DFT results

With DFT (r2SCAN), we obtain for the (001) surface of MgMn2Ga in I4/mmm a specific surface energy of 1.07 J/m2.
Calculations on CuAlTe2 in I-42d with DFT (r2SCAN) yield a ΔH$_{f}$ of -0.42 eV atom⁻¹.
Calculations on Al1 Fe3 Mn1 in #14 with DFT (r2SCAN) yield a maximum local magnetic moment of 3.32 μB, a net magnetization of 2.01 T, a Fermi-level spin polarization magnitude of 29 % and an E(lowest non-FM order) − E(FM) of 70 meV per magnetic atom.
Calculations on the (111) B3 K1 N6 Pb4 surface in #229 with DFT (r2SCAN) yield a specific surface energy of 0.05 J/m2.